Crystal  Symmetry  Theory  Remark  Sn4SSe2Te–Ge4SSe2Te mixing energy (P4mm endmembers as reference) [meV per atom]
tetragonal ordered Sn0.875Ge0.125S0.25Se0.5Te0.25  I4mm  rMS-RPBEl  doubtful: it includes the strain energy of another functional's geometry  9.817
SnGe7S2Se4Te2  I4mm  PET-OMat-S (machine-learned potential)  doubtful: the cell and its end members may not have kept one structure  -3.811